{"formula": "InP (F-43m) with Hf on 3.12% of the In sites (6.1×10²⁰ cm⁻³)", "case": "periodic array of neutral dopants, at the undoped r2SCAN+rVV10 lattice, no spin-orbit coupling", "xc": "DFT (r2SCAN)", "remark": "not checked against measurements; dopant states pin the Fermi level, so the carrier count is an estimate", "Fermi energy measured from the bottom of the conduction band [eV]": 0.476}
{"formula": "Hf_Si defect near the orthorhombic Hf0.5Zr0.5O2(100)/amorphous SiO2 interface", "case": "layer: amorphous SiO2, distance from interface 2: 1.0 Å, bonded atoms: 5 O", "xc": "hybrid DFT (HSE06)", "remark": "one site in one model; a metastable level; involves a charge at which the stack's own anions bond to each other; this method missed its lab check", "ε(+2/+1) above the valence band of orthorhombic-phase Hf0.5Zr0.5O2 [eV]": 2.13, "(+2/+1) CTL below the CBM of orthorhombic Hf0.5Zr0.5O2 [eV]": 3.44, "E_t − E_v (+2/+1), a-SiO2 [eV]": 2.61, "thermodynamic transition level (+2/+1), energy below the conduction band minimum of amorphous SiO2 [eV]": 4.87}
{"formula": "wurtzite GaN", "sg": "P63mc", "case": "vacancy of N next to interstitial H, charge +2, atom: N with 4 Ga at 1.88 to 2.00 Å, 3.2 Å from the defect", "xc": "PBEsol ΔSCF on r2SCAN geometries", "remark": "such values missed their lab check; the H fills the vacancy", "N 1s XPS chemical shift relative to the defect-free host [eV]": 0.94}
{"formula": "Mo3Al", "sg": "Pm-3n", "case": "boron trapped by the molybdenum vacancy", "xc": "r2SCAN+rVV10 on rescaled r2SCAN geometries", "remark": "not checked against measurements", "log10 of the vacancy-to-host-atom ratio at which half of the boron is trapped at 100 °C": -47.7, "log10 of the vacancy-to-host-atom ratio at which half of the boron is trapped at 400 °C": -27.0, "log10 of the vacancy-to-host-atom ratio at which half of the boron is trapped at 800 °C": -17.4}